Calculated properties

At the r²SCAN level, SrVF₇ (P2₁/m) shows a net magnetic moment μ of 0.0 μB/atom.
At the vdW-DF-cx level, FePtPdNi (R3m) shows a net magnetic moment μ of 1.0 μB/atom.
According to PBE+U, Li2FeNiF6 (P-1) has a net magnetic moment μ of 0.2 μB/atom.
At the RPBE level, TaVSe₅ (I4mm) shows a net magnetic moment μ of 0.1 μB/atom.